Simulation summary

compound, case, method, remark, "Mo 3d5/2 BE (vs. EF, one-point calibration to experiment) [eV]", Mo 3d5/2 relative binding energy (substrate line set to zero) [eV]
bare Mo(110), "surface Mo atom (bonded to 10 Mo, and to 2 Cl and Mo of the adsorbate; 0.3 Å above the adsorbate-free surface's top heavy atom; one of 2 alike) beside reacted MoCl5 (split into ClMo (on Mo) and 4 × Cl (on Mo)), coverage 0.89 per nm²", RPBE ΔSCF on r2SCAN+rVV10 geometries, "its lab check passed, but had no case like this; other products may be lower", 227.86, -0.04